First-principles data

amorphous mixed oxide of indium, gallium and zinc in the atomic proportions 4:1:1, O atom (bonded to 3 In and 1 Zn; 2.77 Å from the defect) at an O vacancy (charge +2; the missing O was bonded to 2 In, 1 Ga and 1 Zn; nearest metals Zn at 2.2 Å, Ga at 2.3 Å, In at 2.5 Å, In at 2.5 Å and Ga at 3.2 Å) by HSE06 on r²SCAN geometries (remark: such values missed their lab check; a learned potential made the glass; includes a lasting rearrangement of the glass) -> ¹⁷O quadrupole coupling constant (C_Q) 3.71 MHz
amorphous In-Zn oxide (In:Zn = 2:1), O atom (bonded to 2 In and 2 Zn; 2.96 Å from the defect) at an O vacancy with one H 3.3 Å away (charge -1; as H on metal; the missing O was bonded to 3 In and 1 Zn; the metals nearest to the vacant site are In at 1.8 Å, In at 1.9 Å, In at 2.0 Å, In at 3.4 Å and In at 3.5 Å) by LAK on r²SCAN geometries (remark: such values missed their lab check; a learned potential made the glass; metals trap two of the electrons, and in HSE06 such forms are almost never as stable as charge +1; the sign means little, as η is near 1) -> ¹⁷O quadrupole coupling constant (C_Q) 2.70 MHz
amorphous mixed oxide of indium, gallium and zinc in the atomic proportions 2:1:3, O atom (bonded to 2 In and 2 Zn; 3.29 Å from the defect) at an O vacancy (charge 0; the missing O was bonded to 2 In and 2 Zn; nearest metals In at 1.6 Å, Zn at 1.8 Å, In at 2.3 Å, Zn at 2.5 Å and Zn at 3.4 Å) by HSE06 on r²SCAN geometries (remark: such values missed their lab check; a learned potential made the glass) -> ¹⁷O quadrupole coupling constant (C_Q) 2.91 MHz
amorphous mixed oxide of indium, gallium and zinc in the atomic proportions 2:1:1, O atom (bonded to 1 In and 2 Ga at 1.82 to 2.11 Å), quenched sample no. 8, free of defects by LAK on r²SCAN geometries (remark: such values missed their lab check; a learned potential made the glass) -> ¹⁷O quadrupole coupling constant (C_Q) 5.75 MHz
amorphous InZnO_x (In/Zn = 1/2), O atom (bonded to 1 In and 3 Zn; 2.73 Å from the defect) at an O vacancy holding one H (charge +1; as H on metal; the missing O was bonded to 1 In and 3 Zn; nearest metals Zn at 1.7 Å, Zn at 2.0 Å, Zn at 2.3 Å, In at 2.8 Å and In at 3.1 Å) by r2SCAN meta-GGA (remark: such values missed their lab check; a learned potential made the glass; includes a lasting rearrangement of the glass; the sign means little, as η is near 1) -> ¹⁷O quadrupole coupling constant (C_Q) -2.37 MHz, electric field gradient asymmetry parameter 0.91
amorphous mixed oxide of indium, gallium and zinc in the atomic proportions 1:1:2, O atom (bonded to 2 In, 1 Ga and 1 Zn; 2.87 Å from the defect) at an O vacancy with one H 2.1 Å away (charge -1; as H on metal; the missing O was bonded to 1 Ga and 3 Zn; the metals nearest to the vacant site are Ga at 1.5 Å, Zn at 1.7 Å, Zn at 1.8 Å, Zn at 2.0 Å and Zn at 3.3 Å) by LAK on r²SCAN geometries (remark: such values missed their lab check; a learned potential made the glass; it may ionize in a larger cell; metals trap two of the electrons, and in HSE06 such forms are almost never as stable as charge +1) -> ¹⁷O quadrupole coupling constant (C_Q) 2.41 MHz
amorphous InGaO_x (In/Ga = 3/1), O atom (bonded to 3 In and 1 Ga; 3.22 Å from the defect) at an O vacancy (charge +2; the missing O was bonded to 3 In and 1 Ga; nearest metals In at 2.1 Å, Ga at 2.4 Å, In at 2.5 Å, In at 2.7 Å and Ga at 3.3 Å) by r2SCAN meta-GGA (remark: such values missed their lab check; a learned potential made the glass) -> ¹⁷O quadrupole coupling constant (C_Q) -1.46 MHz, electric field gradient asymmetry parameter 0.88
amorphous InZnO_x (In/Zn = 1/1), O atom (bonded to 3 In and 1 Zn at 2.06 to 2.32 Å), quenched sample no. 7, free of defects by LAK on r²SCAN geometries (remark: such values missed their lab check; a learned potential made the glass) -> ¹⁷O quadrupole coupling constant (C_Q) 2.41 MHz
amorphous GaZnO_x (Ga/Zn = 1/1), O atom (bonded to 1 Ga and 3 Zn; 3.43 Å from the defect) at an O vacancy (charge 0; the missing O was bonded to 1 Ga and 2 Zn; nearest metals Ga at 1.5 Å, Zn at 1.6 Å, Zn at 1.7 Å, Zn at 3.5 Å and Zn at 3.6 Å) by r2SCAN meta-GGA (remark: such values missed their lab check; a learned potential made the glass) -> ¹⁷O quadrupole coupling constant (C_Q) -4.72 MHz, electric field gradient asymmetry parameter 0.82
amorphous mixed oxide of indium, gallium and zinc in the atomic proportions 3:2:1, O atom (bonded to 3 In and 1 Zn; 3.34 Å from the defect) at an O vacancy holding one H (charge -1; as H on metal; the missing O was bonded to 1 In, 1 Ga and 2 Zn; nearest metals Ga at 1.8 Å, Zn at 2.1 Å, In at 2.4 Å, Zn at 2.7 Å and Ga at 3.2 Å) by r2SCAN meta-GGA (remark: such values missed their lab check; a learned potential made the glass; it may ionize in a larger cell; metals trap two of the electrons, and in HSE06 such forms are almost never as stable as charge +1) -> ¹⁷O quadrupole coupling constant (C_Q) -1.63 MHz, electric field gradient asymmetry parameter 0.14
amorphous mixed oxide of indium, gallium and zinc in the atomic proportions 1:4:1, O atom (bonded to 1 In, 2 Ga and 1 Zn at 1.93 to 2.27 Å), quenched sample no. 4, free of defects by r²SCAN with semicore states (remark: such values missed their lab check; a learned potential made the glass) -> ¹⁷O quadrupole coupling constant (C_Q) 2.38 MHz
amorphous mixed oxide of indium, gallium and zinc in the atomic proportions 10:1:1, O atom (bonded to 4 In at 2.09 to 2.25 Å), quenched sample no. 7, free of defects by r²SCAN with semicore states (remark: such values missed their lab check; a learned potential made the glass) -> ¹⁷O quadrupole coupling constant (C_Q) -3.65 MHz
amorphous mixed oxide of indium, gallium and zinc in the atomic proportions 1:3:6, O atom (bonded to 2 In and 2 Zn; 3.49 Å from the defect) at an O vacancy with one H 2.9 Å away (charge -1; as H on metal; the missing O was bonded to 1 Ga and 3 Zn; the metals nearest to the vacant site are Zn at 1.7 Å, Ga at 1.7 Å, Zn at 1.7 Å, Zn at 2.6 Å and Zn at 2.9 Å) by r2SCAN meta-GGA (remark: such values missed their lab check; a learned potential made the glass; metals trap two of the electrons, and in HSE06 such forms are almost never as stable as charge +1) -> ¹⁷O quadrupole coupling constant (C_Q) -2.00 MHz, electric field gradient asymmetry parameter 0.12
amorphous mixed oxide of indium, gallium and zinc in the atomic proportions 3:1:1, O atom (bonded to 2 In and 1 Ga; 3.30 Å from the defect) at an O vacancy (charge +2; the missing O was bonded to 3 In and 1 Zn; nearest metals In at 2.2 Å, In at 2.4 Å, Zn at 2.7 Å, In at 2.7 Å and Zn at 2.9 Å) by LAK on r²SCAN geometries (remark: such values missed their lab check; a learned potential made the glass) -> ¹⁷O quadrupole coupling constant (C_Q) 5.15 MHz
a-Ga₂O₃, O atom (bonded to 3 Ga; 2.73 Å from the defect) at an O vacancy holding one H (charge +1; as H on metal; the missing O was bonded to 3 Ga; nearest metals Ga at 1.6 Å, Ga at 2.8 Å, Ga at 3.0 Å, Ga at 3.1 Å and Ga at 3.3 Å) by HSE06 on r²SCAN geometries (remark: such values missed their lab check; a learned potential made the glass) -> ¹⁷O quadrupole coupling constant (C_Q) 5.14 MHz
amorphous Ga-Zn oxide (Ga:Zn = 5:1), O atom (bonded to 3 Ga; 3.66 Å from the defect) at an O vacancy (charge +2; the missing O was bonded to 3 Ga; nearest metals Ga at 2.2 Å, Ga at 2.3 Å, Ga at 2.4 Å, Ga at 2.9 Å and Ga at 3.3 Å) by LAK on r²SCAN geometries (remark: such values missed their lab check; a learned potential made the glass) -> ¹⁷O quadrupole coupling constant (C_Q) 5.64 MHz
amorphous InGaO_x (In/Ga = 2/1), O atom (of a hydroxyl; neighbours In at 2.11 Å (which has 6 O), In at 2.14 Å (6 O), In at 2.35 Å (6 O); H at 0.975 Å; 0.97 Å from the defect) at interstitial H (charge -1; as a hydroxyl; nearest metals In at 2.4 Å, In at 2.5 Å, In at 2.5 Å, In at 2.6 Å and Ga at 3.0 Å) by r2SCAN meta-GGA (remark: such values missed their lab check; a learned potential made the glass; metals trap two of the electrons, and in HSE06 such forms are almost never as stable as charge +1; includes a lasting rearrangement of the glass) -> ¹⁷O quadrupole coupling constant (C_Q) -5.29 MHz, electric field gradient asymmetry parameter 0.33
amorphous In-Ga-Zn oxide (In:Ga:Zn = 2:3:1), O atom (bonded to 1 In, 1 Ga and 1 Zn; 2.85 Å from the defect) at an O vacancy (charge +2; the missing O was bonded to 2 Ga and 1 Zn; nearest metals Zn at 2.2 Å, In at 2.5 Å, Ga at 2.7 Å, Ga at 3.0 Å and Zn at 3.2 Å) by LAK on r²SCAN geometries (remark: such values missed their lab check; a learned potential made the glass) -> ¹⁷O quadrupole coupling constant (C_Q) 5.84 MHz
amorphous InGaO_x (In/Ga = 1/5), O atom (bonded to 1 In and 2 Ga; 3.79 Å from the defect) at an O vacancy holding two H (charge +2; as one H on metal and a hydroxyl; the missing O was bonded to 1 In and 2 Ga; nearest metals Ga at 1.8 Å, Ga at 1.9 Å, In at 2.5 Å, Ga at 3.2 Å and Ga at 3.6 Å) by HSE06 on r²SCAN geometries (remark: such values missed their lab check; a learned potential made the glass) -> ¹⁷O quadrupole coupling constant (C_Q) 5.16 MHz
a-InGaZnO₄, O atom (bonded to 1 In, 1 Ga and 2 Zn; 2.47 Å from the defect) at an O vacancy holding one H (charge -1; as H on metal; the missing O was bonded to 1 Ga and 3 Zn; nearest metals Zn at 1.6 Å, Zn at 1.8 Å, Ga at 1.9 Å, Zn at 2.0 Å and In at 3.4 Å) by r2SCAN meta-GGA (remark: such values missed their lab check; a learned potential made the glass; metals trap two of the electrons, and in HSE06 such forms are almost never as stable as charge +1) -> ¹⁷O quadrupole coupling constant (C_Q) -2.27 MHz, electric field gradient asymmetry parameter 0.54
amorphous Ga-Zn oxide (Ga:Zn = 1:2), O atom (bonded to 1 Ga and 2 Zn at 1.82 to 1.92 Å), defect-free, quenched sample 4 by LAK on r²SCAN geometries (remark: such values missed their lab check; a learned potential made the glass) -> ¹⁷O quadrupole coupling constant (C_Q) 5.18 MHz
amorphous In-Zn oxide (In:Zn = 5:1), O atom (bonded to 3 In and 1 Zn at 2.01 to 2.24 Å), defect-free, quenched sample 4 by r²SCAN with semicore states (remark: such values missed their lab check; a learned potential made the glass) -> ¹⁷O quadrupole coupling constant (C_Q) 2.55 MHz
amorphous InGaO_x (In/Ga = 1/2), O atom (bonded to 1 In and 2 Ga; 3.59 Å from the defect) at an O vacancy (charge 0; the missing O was bonded to 2 In and 1 Ga; nearest metals In at 1.6 Å, Ga at 1.8 Å, In at 2.7 Å, Ga at 3.0 Å and Ga at 3.3 Å) by r2SCAN meta-GGA (remark: such values missed their lab check; a learned potential made the glass) -> ¹⁷O quadrupole coupling constant (C_Q) -3.35 MHz, electric field gradient asymmetry parameter 0.81
amorphous mixed oxide of indium, gallium and zinc in the atomic proportions 1:2:1, O atom (bonded to 2 In and 1 Ga; 2.54 Å from the defect) at an O vacancy (charge +2; the missing O was bonded to 1 In and 2 Ga; nearest metals In at 2.4 Å, Ga at 2.4 Å, Zn at 2.7 Å, Zn at 2.8 Å and Zn at 3.0 Å) by r2SCAN meta-GGA (remark: such values missed their lab check; a learned potential made the glass) -> ¹⁷O quadrupole coupling constant (C_Q) 6.00 MHz, electric field gradient asymmetry parameter 0.17
a-In₂O₃, O atom (bonded to 4 In; 2.97 Å from the defect) at interstitial H (charge -1; as a hydroxyl; nearest metals In at 2.5 Å, In at 2.6 Å, In at 2.7 Å, In at 2.9 Å and In at 3.0 Å) by LAK on r²SCAN geometries (remark: such values missed their lab check; a learned potential made the glass; it may ionize in a larger cell; metals trap two of the electrons, and in HSE06 such forms are almost never as stable as charge +1) -> ¹⁷O quadrupole coupling constant (C_Q) -1.27 MHz
amorphous mixed oxide of indium, gallium and zinc in the atomic proportions 4:2:3, O atom (bonded to 3 In and 1 Zn; to 3 In without the defect; 3.87 Å from the defect) at interstitial H (charge -1; as H on metal; nearest metals Zn at 1.6 Å, In at 2.0 Å, Zn at 2.7 Å, Zn at 2.8 Å and Zn at 3.1 Å) by LAK on r²SCAN geometries (remark: such values missed their lab check; a learned potential made the glass; usually not the lowest form at this charge; includes a lasting rearrangement of the glass) -> ¹⁷O quadrupole coupling constant (C_Q) 3.66 MHz
amorphous Ga-Zn oxide (Ga:Zn = 2:1), O atom (bonded to 1 Ga and 2 Zn; 3.09 Å from the defect) at interstitial H (charge -1; as a hydroxyl; nearest metals Ga at 2.4 Å, Ga at 2.4 Å, Ga at 2.6 Å, Ga at 2.9 Å and Ga at 3.0 Å) by HSE06 on r²SCAN geometries (remark: such values missed their lab check; a learned potential made the glass; metals trap two of the electrons; includes a lasting rearrangement of the glass) -> ¹⁷O quadrupole coupling constant (C_Q) 5.32 MHz